KNaMg2As2 (space group P4mm)
functional: DFT-LDA
remark: doubtful
directionally averaged hole effective mass (harmonic mean): 0.273 m0

La2CrNiO6 (space group R-3)
functional: PBEsol+U
magnetic moment per atom: 0.40 μ_B/atom

SiSn (space group P-3m1)
functional: DFT (PBEsol)
average DOS within approximately ±0.4 eV of the Fermi level: 0.152 states/eV per atom

WMoPtSi3 (space group Amm2)
functional: r2SCAN meta-GGA
mass density: 10.91 g/cm³
mean nearest-neighbour distance: 2.561 angstrom
lattice parameter a: 4.521 angstrom
b lattice parameter: 4.525 angstrom
c: 8.321 angstrom
mean Pt-site bond distance (CN = 10): 2.693 angstrom